First-principles data

Within HSE, BAsO3 [R3c] is found to have a theoretical lowest direct bandgap of 5.45 eV.
When HBO2 (P21/c) is measured, the formation enthalpy is -189.8 kcal/mol (II, monoclinic, single crystal, 298 K, solution calorimetry). Within r²SCAN, HBO2 [P21/c] is found to have a formation energy from the elements of -2.01 eV atom⁻¹.